Computed values

According to r2SCAN+U shifted to the HSE06 gap, LiCaCoF6 (C2/c) has a n at 589 nm along the indicatrix axis 40° from the crystallographic c axis of 1.51, a refractive index n at 40° from [100] (λ = 589 nm) of 1.53 and an index of refraction for b-polarized light (589 nm) of 1.54.